{"formula": "Br₄ORbV", "sg": "C2", "case": "neutral oxygen vacancy, 28-site supercell", "xc": "LDA+U", "total spin magnetic moment of the cell [μ_B]": 1.999, "largest atomic spin magnetic moment [μ_B]": 1.171}
{"formula": "AlCoTi", "sg": "Cmcm", "xc": "PBEsol", "mean density of states in a window of roughly ±0.2 eV centred on EF [states/eV per atom]": 0.699, "Voigt–Reuss–Hill shear modulus [GPa]": 82.17, "VRH Young's modulus [GPa]": 209.7, "isotropic Poisson ratio (VRH)": 0.276, "polycrystalline P-wave velocity [km s⁻¹]": 6.909, "aggregate shear-wave velocity VS [km s⁻¹]": 3.842}
{"formula": "KTlCu2Cl4", "sg": "I222", "xc": "HSE06", "calculated VBM–CBM gap [eV]": 4.03}
{"formula": "P₃S₄Sc₈", "sg": "C2/m", "case": "neutral scandium vacancy (next to 3 P and 3 S), 30-atom supercell, elemental reference states", "xc": "r2SCAN+rVV10", "remark": "doubtful: it includes the strain energy of another functional's geometry", "defect formation energy [eV]": 3.30}
{"formula": "Al₃BN₂P₂(11-20) slab", "sg": "P3m1", "case": "t_film = 6.6 Å", "xc": "vdW-DF-cx", "ionization energy [eV]": 5.10}
{"formula": "La₂Pd₅Pt", "sg": "Pbam", "case": "neutral lanthanum-on-palladium antisite (site 1 of 3), 32-site supercell", "xc": "r2SCAN+SOC", "mean density of states in a window of roughly ±0.4 eV centred on EF [states/eV per atom]": 0.264}
{"formula": "CoHfRuSc", "sg": "P4mm", "xc": "r2SCAN", "atomic volume [Å^3/atom]": 16.2}
{"formula": "CsCl-type IrYb(110) slab", "case": "t_film = 13.9 Å", "xc": "HSE06", "remark": "doubtful", "mean density of states in a window of roughly ±0.2 eV centred on EF [states/eV per atom]": 1.165}